We ran DFT-HSE06 on AgBa2La2NaS6 [Amm2, No. 38] and found that its mean nearest-neighbour (NN) distance of sodium for a coordination number of 4 is 2.600 Å.

We ran DFT-PBEsol on AgHgNaSeSiTe3 [P1, No. 1] and found that its mean nearest-neighbour (NN) distance of sodium for a coordination number of 4 is 2.990 Å.